[PBEsol] B2Po2O7 [C2/m], (20-1) surface (remark: perhaps lowered by a distortion): surface energy = 0.25 J/m²
[r2SCAN] MgCu3 [Pm-3m], (221) surface: surface energy = 1.34 J/m²
[PBEsol] Re5W3Zr4 (11-26) [R-3m, no. 166]: surface energy = 3.09 J/m²
[r2SCAN] Cu2La4Te3 (113) [Cmc2_1, no. 36]: surface energy = 0.81 J/m²
[r2SCAN] Mo2TiB2 (221) [P4/mbm, no. 127]: surface energy = 3.34 J/m²
[r2SCAN+rVV10] La2PbSe4 (211) [I-42d, no. 122]: surface energy = 0.71 J/m²
[r2SCAN] CaSe (11-24) [P6_3/mmc, no. 194]: surface energy = 0.67 J/m²
[r2SCAN+rVV10] In4Cd4Pd4IrLi3 (100) [P4/mmm, no. 123]: surface energy = 1.17 J/m²
[r2SCAN] Ni4GeAs [P21/m], (101) surface, no spin: surface energy = 1.13 J/m²
[r2SCAN] Y2Ca9O12 (110) [Cmcm, no. 63]: surface energy = 1.39 J/m²
[r2SCAN+rVV10] Cu3Ac (110) [Pnma, no. 62]: surface energy = 1.10 J/m²
[r2SCAN] AlVOs2 (110) [Fm-3m, no. 225]: surface energy = 3.15 J/m²